DFT results

At the hybrid DFT (HSE06) level, wurtzite AlN alloyed with Be and Sn at 16.7% and 16.7% of the cation sites, respectively (stress-free, one quasi-random Al32Be8Sn8N48 cell, single domain) (remark: the same calculation in r2SCAN+rVV10 missed its lab check) shows a piezoelectric strain coefficient d33 of 5.5 pm/V, a piezoelectric strain coefficient d31 of -2.3 pm/V, a piezoelectric strain coefficient d15 of -2.6 pm/V and a substrate-clamped piezoelectric response d33,f along c of 4.10 pm/V. According to DFT (LDA), wurtzite AlN alloyed with Zn and Zr at 12.5% and 12.5% of the cation sites, respectively (stress-free, one quasi-random Al36Zn6Zr6N48 cell, single domain) (remark: the same calculation in r2SCAN+rVV10 missed its lab check) has a piezoelectric strain coefficient d33 of 14.4 pm/V, a piezoelectric strain coefficient d31 of -5.5 pm/V, a piezoelectric strain coefficient d15 of -3.5 pm/V and a substrate-clamped piezoelectric response d33,f along c of 9.11 pm/V. According to DFT (LDA), polar orthorhombic (Pca21) HfO2 with Ti on 25% of the cation sites (stress-free, one quasi-random Hf24Ti8O64 cell, single domain, axis 1 the long one and 3 along the polarization as counted from fluorite) (remark: not checked against measurements) has a piezoelectric strain coefficient d33 of -1.9 pm/V, a piezoelectric strain coefficient d31 of -4.9 pm/V, a piezoelectric strain coefficient d32 of -2.3 pm/V, a piezoelectric strain coefficient d15 of -5.4 pm/V, a piezoelectric strain coefficient d24 of 10.8 pm/V and a substrate-clamped piezoelectric response d33,f along c of -3.99 pm/V. At the DFT (r2SCAN) level, Nd-doped wurtzite GaN with Nd on 4.17% of cation sites (stress-free, one quasi-random Ga46Nd2N48 cell, single domain) (remark: the same calculation in r2SCAN+rVV10 missed its lab check) shows a piezoelectric strain coefficient d33 of 3.0 pm/V, a piezoelectric strain coefficient d31 of -1.5 pm/V, a piezoelectric strain coefficient d15 of -3.5 pm/V and a substrate-clamped piezoelectric response d33,f along c of 2.15 pm/V.